Calculated properties

* MgTaCoAu (P4mm), on the lattice of MgTaPtAu: PBEsol+DMFT largest paramagnetic-state d-shell local moment at long times 0.314 Bohr magnetons, max. instantaneous d moment 1.446 Bohr magnetons, effective mass enhancement 1.239
* Zr5Cu2In (I4/mmm), on the lattice of Zr5Cu2Al: PBEsol density of states within about 0.2 eV of the Fermi energy 0.801 states/eV per atom
* V6CuTeSe (P-6), on the lattice of Ti6CuTeSe: HSE06 computed band-gap energy 0.00 eV
* BaSrNb4O12 (P2/m), +2.4% biaxial strain in the (100) plane: PET-OMat-S (machine-learned potential) atomic volume 14.6 Å³/atom
* CoMoIrRh (Pmmm): HSE06 aggregate shear-wave velocity VS 3.445 km s⁻¹, Debye temperature from elastic constants 484.5 K
* La2CoLiC (P4/mmm): r2SCAN+rVV10 density of states within about 0.2 eV of the Fermi energy 0.518 states/eV per atom
* Bi2RuFeO6 (P4/mmm): LDA+SOC density of states within about 0.2 eV of the Fermi energy 0.634 states/eV per atom, largest local spin magnetic moment μ_spin 3.219 Bohr magnetons, magnitude of the largest atomic orbital magnetic moment 0.075 Bohr magnetons
* Y5Pb2O12 (C2/m): SevenNet-0 (machine-learned potential) ΔEf -2.59 eV/atom
* C4H5N3O2 (P1), -1.5% uniaxial strain along [100]: rVV10 computed minimum direct energy gap 2.043 eV
* Ba2Bi2O5 (P2_1/c): HSE06 computed minimum direct energy gap 3.016 eV
* gallium antimonate (GaSbO4) (C2/m): CHGNet 0.3.0+D3(BJ) (machine-learned potential) atomic volume 12.8 Å³/atom
* NbRu4Al3 (Cmmm), -0.8% biaxial strain in the (100) plane: r2SCAN atomic volume 13.8 Å³/atom
* SrRhPdO6 (P312): PET-OMat-S (machine-learned potential) (remark: without LO-TO splitting) highest phonon wavenumber at q = 0 (without LO–TO splitting) 618 cm^-1
* SrIn (R-3m), started as CuPt type: r2SCAN density of states within about 0.2 eV of the Fermi energy 0.876 states/eV per atom, mean carrier speed at the Fermi energy 5.229 10⁵ m/s, c11 31.28 GPa, c12 15.23 GPa, c13 18.71 GPa, c33 62.18 GPa
* RuPt3Ni4Ge4 (P3m1): PBEsol mass density 12.42 g/cc, mean nearest-neighbour distance 2.452 angstrom, unit cell dimension a 4.115 angstrom, unit-cell edge length c 11.05 angstrom, first-shell ⟨d⟩ at the Pt site 2.744 angstrom
* BaLu2PdO5 (P4/mbm): r2SCAN strong-absorption edge at α = 10 × 10⁴ cm⁻¹ 3.437 eV, spectral reflectance at 589 nm 17.73 %, refractive index at 589 nm 2.455, optical extinction coefficient at a wavelength of 589 nm 0.000, refractive index at 193 nm 2.343, optical extinction coefficient at a wavelength of 193 nm 1.065